First-principles data

According to r2SCAN+rVV10, HfTiInC (P63mc) has a formation enthalpy of -0.81 eV/atom.
At the r2SCAN+rVV10 level, triclinic TlTaBr5Cl3 (No. 1) shows a formation enthalpy of -1.04 eV/atom.